- SSc6SnTe4 (C2/m): DFT (PBEsol) bulk modulus 71 GPa
- C4H24Cl2N8NiO8Te4 (P-1): DFT-LDA largest spin moment on one atom 0.584 μB
- Br5Lu2 (P21/m): r²SCAN+D3(BJ) shortest distance from Lu to its first shell of neighbours 2.755 Å, longest distance from Lu to its first shell of neighbours 3.075 Å
- Co2Ga2Ir2MnZn (P4mm): MACE-MPA-0 (machine-learned potential) volume 13.0 Å³/atom